With r2SCAN, we obtain for Cl at the coincidence interface of W(001) with TiN(001) (one solute atom per 0.80 nm², matched at 8:9 surface cells, rotated by 45°, TiN strained by -0.2% and -0.2%) (remark: not checked against measurements; an idealized interface, with no sites tried inside the TiN; a lower, rearranged form isn't counted) a free-surface segregation energy of a substitutional solute in tungsten, segregated to the W fracture surface (negative if bound) of -7.98 eV.
Calculations on Sn solute at the Σ5(310)[001] STGB in bcc W (area per solute atom of 0.79 nm²) with r2SCAN (remark: not checked against measurements) yield a surface segregation energy from a substitutional site in bulk W, solute at its most stable site on either fracture surface (negative if bound) of -4.02 eV.